Computed values

## substitutional P at a Si dangling-bond site with two C and one N back bonds near the nitrided SiO2/4H-SiC(11-20) interface, distance 0.7 Å from interface 2 into 4H-SiC
hybrid DFT (HSE06) results
remark: one site in one model; this method missed its lab check
(+1/0) charge transition level above the VBM of 4H-SiC: 0.58 eV